First-principles data

amorphous SiO2 (1.4 free OH per nm²), ligand transfer O* + GeF4 → O-GeF3* + F*, which hands F to a top Si atom (originally bonded to 4 O), 1.45 nm² supercell / r²SCAN+rVV10 (remark: one patch of a glass that a learned potential made; the site is in a strained three-membered ring; the surface is metastable, as it has a lower form) / product-state length of the new F-Si bond 1.61 Å / product-state length of the new Ge-O bond 1.70 Å